A Ga atom (neighbours O at 1.88, 1.92, 1.92, 1.96 and 1.98 Å; nearest metal Zn at 3.15 Å) in amorphous oxide with a metal composition of In:Ga:Zn = 2:2:1 (sample 3, generated by quenching, no defect introduced) was studied in LAK ΔSCF on r2SCAN geometries (remark: not checked against measurements; a learned potential made the glass), where its Ga 2p core-level binding energy shift relative to the Ga average in the defect-free film equals -0.11 eV. Within HSE06 ΔSCF on r2SCAN geometries, a Ga atom (neighbours O at 1.77, 1.78 and 1.79 Å; nearest metal Zn at 3.07 Å; 2.04 Å from the defect) at an O vacancy (charge +2; the missing O was bonded to 1 Ga and 2 Zn; nearest metals Zn at 2.0 Å, Ga at 2.0 Å, Zn at 2.5 Å, Zn at 3.2 Å and Ga at 3.2 Å) in amorphous gallium zinc oxide with an atomic Ga:Zn ratio of 1:5 (remark: not checked against measurements; a learned potential made the glass; without the cell's charged background, about 0.2 eV higher per unit of positive charge) is found to have a Ga 2p core-level binding energy shift relative to the Ga average in the defect-free film of 1.39 eV. Within HSE06 ΔSCF on r2SCAN geometries, a Ga atom (neighbours O at 1.80, 1.81 and 1.86 Å; H at 1.67 Å; nearest metal Zn at 3.05 Å; 1.67 Å from the defect) at an O vacancy holding two H (charge +2; as one H on metal and a hydroxyl; the missing O was bonded to 2 In, 1 Ga and 1 Zn; nearest metals Ga at 1.9 Å, Zn at 2.1 Å, In at 2.3 Å, In at 2.5 Å and Zn at 3.3 Å) in amorphous InGaZnO₄ cooled from the melt at 3 K/ps (remark: not checked against measurements; a learned potential made the glass; without the cell's charged background, about 0.2 eV higher per unit of positive charge) is found to have a Ga 2p core-level binding energy shift relative to the Ga average in the defect-free film of 0.50 eV. A Ga atom (with a share of the trapped electrons; neighbours O at 1.89, 1.94, 1.95 and 2.07 Å; nearest metal In at 2.75 Å; 1.75 Å from the defect) at an O vacancy (charge 0; the missing O was bonded to 1 In and 2 Ga; nearest metals In at 1.6 Å, Ga at 1.7 Å, Ga at 2.1 Å, Ga at 3.5 Å and Ga at 3.7 Å) in amorphous oxide with a metal composition of In:Ga:Zn = 1:2:1 was studied in HSE06 ΔSCF on r2SCAN geometries (remark: not checked against measurements; a learned potential made the glass), where its Ga 2p core-level binding energy shift relative to the Ga average in the defect-free film equals -0.44 eV. A Ga atom (neighbours O at 1.83, 1.86 and 1.89 Å; H at 1.61 Å; nearest metal In at 3.02 Å; 1.61 Å from the defect) at an O vacancy holding two H (charge 0; as two H on metals; the missing O was bonded to 1 In, 1 Ga and 1 Zn; nearest metals Zn at 1.9 Å, Ga at 1.9 Å, In at 2.3 Å, Zn at 3.4 Å and Zn at 3.5 Å) in amorphous In-Ga-Zn oxide (In:Ga:Zn = 5:1:6) was studied in HSE06 ΔSCF on r2SCAN geometries (remark: not checked against measurements; a learned potential made the glass), where its Ga 2p core-level binding energy shift relative to the Ga average in the defect-free film equals 0.08 eV. A Ga atom (neighbours O at 1.82, 1.85 and 1.87 Å; H at 1.55 Å; nearest metal Ga at 3.10 Å; 1.55 Å from the defect) at an O vacancy holding two H (charge 0; as two H on metals; the missing O was bonded to 2 Ga and 2 Zn; nearest metals Zn at 1.8 Å, Ga at 2.0 Å, Ga at 2.1 Å, Zn at 2.3 Å and Ga at 3.3 Å) in amorphous Ga-Zn oxide (Ga:Zn = 5:1) was studied in r2SCAN ΔSCF (remark: not checked against measurements; a learned potential made the glass), where its Ga 2p core-level binding energy shift relative to the Ga average in the defect-free film equals -0.27 eV. The nearest metal to an H on metal at interstitial H (charge -1) in amorphous oxide with a metal composition of In:Ga:Zn = 3:1:2 was studied in r2SCAN ΔSCF (remark: not checked against measurements; a learned potential made the glass; without the cell's charged background, about 0.2 eV higher per unit of positive charge; some sites aren't minima in HSE06; some sites include a lasting rearrangement of the glass; most sites probably have a lower form), where its Ga 2p XPS binding-energy shift from the element's average in the defect-free film (mean over 4 Ga-occupied sites) equals -0.08 eV, its minimum Ga 2p core-level binding-energy shift over 4 Ga sites (relative to the Ga mean in the defect-free film) equals -0.31 eV, its maximum ΔEB(Ga 2p) over 4 Ga-occupied sites, referenced to the mean for Ga in the defect-free film equals 0.20 eV, its Zn 2p XPS binding-energy shift from the element's average in the defect-free film (mean over 10 Zn-occupied sites) equals 0.03 eV, its minimum Zn 2p core-level binding-energy shift over 10 Zn sites (relative to the Zn mean in the defect-free film) equals -0.36 eV and its maximum ΔEB(Zn 2p) over 10 Zn-occupied sites, referenced to the mean for Zn in the defect-free film equals 0.53 eV. A Ga atom (with a share of the trapped electrons; neighbours O at 1.86, 1.91 and 1.96 Å; nearest metal In at 3.05 Å; 1.78 Å from the defect) at an O vacancy (charge 0; the missing O was bonded to 1 In and 2 Ga; nearest metals In at 1.7 Å, Ga at 1.8 Å, Ga at 2.5 Å, Ga at 3.3 Å and In at 3.4 Å) in amorphous In-Ga oxide (In:Ga = 2:1) was studied in LAK ΔSCF on r2SCAN geometries (remark: not checked against measurements; a learned potential made the glass; includes a lasting rearrangement of the glass), where its Ga 2p core-level binding energy shift relative to the Ga average in the defect-free film equals -0.65 eV.